First-principles data

Within PBEsol, a neutral N vacancy in In2NS (R-3m) (28-atom cell) is found to have a mean density of states in a window of roughly ±0.4 eV centred on EF of 0.227 states/eV per atom.

Within PBEsol, Heusler Ru₂AlTi (Fm3̄m) (remark: doubtful: the average over energy may be far from the value at the Fermi level itself, and can even change the other way) is found to have a mean density of states in a window of roughly ±0.4 eV centred on EF of 0.727 states/eV per atom.

Ca_Sr in strontium platinum arsenide SrPtAs (P6₃/mmc) (doped with 25% calcium) was studied in LDA (remark: doubtful), where its mean density of states in a window of roughly ±0.4 eV centred on EF equals 0.549 states/eV per atom.

Ta_Ti (site 1 of 2) in Ti₄Si₃Ge (P2/m) (doped with 12.5% tantalum) was studied in PBE, where its mean density of states in a window of roughly ±0.4 eV centred on EF equals 0.573 states/eV per atom.

D024 Pd₃Hf (P6₃/mmc) was studied in r2SCAN+D3(BJ)-ATM, where its mean density of states in a window of roughly ±0.4 eV centred on EF equals 0.147 states/eV per atom.

Within rev-vdW-DF2, a neutral Si-on-W antisite (next to 2 Ge and 8 Si) in W4Ge3Si5 (Amm2) (24-atom cell) is found to have a mean density of states in a window of roughly ±0.4 eV centred on EF of 0.291 states/eV per atom.

the manganese titanium niobium phosphide Mn₃Ti₂NbP₆ (P3̄1m) was studied in revTPSS, where its mean density of states in a window of roughly ±0.4 eV centred on EF equals 0.646 states/eV per atom, its spin polarization ratio near the Fermi energy equals -20.03 % and its max. atomic spin moment ms equals 2.629 μ_B.

O_C in NbHfCN (P6̄m2) (substitution level 1/8) was studied in PBEsol, where its mean density of states in a window of roughly ±0.4 eV centred on EF equals 0.272 states/eV per atom.

Within PBEsol, a neutral Si vacancy (site 3 of 3) in Ge2Si3C3Sn2 (Cm) (30-atom cell) is found to have a mean density of states in a window of roughly ±0.4 eV centred on EF of 0.151 states/eV per atom.

Ag substituting for Pd in C15 Laves phase BaPd2 (Fd-3m) (1 in 16) was studied in PBE (remark: doubtful), where its mean density of states in a window of roughly ±0.4 eV centred on EF equals 0.337 states/eV per atom.

Within r²SCAN, S_N in Hf₄CN₂ (I4/mmm) (substitution level 1/10) is found to have a mean density of states in a window of roughly ±0.4 eV centred on EF of 0.404 states/eV per atom.

Neutral V_O (next to 1 Fe and 1 Nb) in BFN (Ba₂FeNbO₆) (P4/mmm) (supercell of 30 atoms) was studied in r²SCAN (remark: not the ground state), where its mean density of states in a window of roughly ±0.4 eV centred on EF equals 0.175 states/eV per atom, its spin polarization ratio near the Fermi energy equals -48.94 %, its M_tot per cell equals 12.59 μ_B and its max. atomic spin moment ms equals 3.654 μ_B.

Within PBEsol, HfTi2NbSi8 (Pm) is found to have a mean density of states in a window of roughly ±0.4 eV centred on EF of 0.360 states/eV per atom.

Within PBE, Nb₂W₂Mo intermetallic (I4/mmm) is found to have a mean density of states in a window of roughly ±0.4 eV centred on EF of 0.513 states/eV per atom.

Within PBE+D3(BJ), neutral V_Mg in C15 Zn₂Mg (Fd3̄m) (supercell of 24 atoms) is found to have a mean density of states in a window of roughly ±0.4 eV centred on EF of 0.267 states/eV per atom.

Within PBE, NiPdCoRuSi₈ (Cm) is found to have a mean density of states in a window of roughly ±0.4 eV centred on EF of 0.291 states/eV per atom.